First-principles data

oxygen-vacancy–hydrogen complex near the interface of an amorphous SiO2 film on amorphous InGaZnO4, 6.4 Å into the amorphous InGaZnO4 from interface 1
functional: DFT-r2SCAN
remark: one site in one model; shallow levels aren't counted; the passivant doesn't stay bonded at the defect; includes a wider rearrangement of the stack
stable charge state across the a-InGaZnO4 band gap: 3 e